{"formula": "a single Ag adatom on W(110) under 3% of biaxial tension", "xc": "r²SCAN+rVV10", "distance to the nearest W atom (at the easiest hop's saddle) [Å]": 2.69, "height above the clean surface's outermost atom (at the easiest hop's saddle) [Å]": 2.25, "Bader charge (at the easiest hop's saddle) [e]": -0.19, "magnitude of its Hirshfeld spin moment (at the easiest hop's saddle) [μB]": 0.00}